Simulation summary

reaction MoCp2* → Mo(Cp)* + (Cp)* on Mo(111) by r²SCAN+rVV10//rev-vdW-DF2 (remark: the same calculation in rev-vdW-DF2 missed its lab check) => forward barrier Ea,fwd, referenced to the adsorbed reactant 0.53 eV
reaction Ru(cyclo[C(CH(CH3)2)CHCHC(CH2)CHCH])(tmm)* → Ru(tmm)* + cyclo[C(CH(CH3)2)CHCHC(CH2)CHCH]* on Ru(0001), tmm: trimethylenemethane by RPBE//rev-vdW-DF2 (remark: close to its periodic image, so may depend on the cell's size; the barrier may be too low, as DFT didn't follow the whole path) => forward barrier Ea,fwd, referenced to the adsorbed reactant 0.66 eV
surface reaction CH3CH2C_ads → CH3CHC_ads + H_ads on single-crystal Rh(111) by optB88-vdW//rev-vdW-DF2 (remark: the same calculation in rev-vdW-DF2 missed its lab check) => forward barrier Ea,fwd, referenced to the adsorbed reactant 0.85 eV